cubic Ti2C, Y substitutional on Ti, 3.12% Y-doped by LDA → density of states within about 0.4 eV of the Fermi energy 0.565 states/eV per atom